- cubic inverse perovskite Ca₃SiO (100): DFT (PBE) work function φ 1.9 eV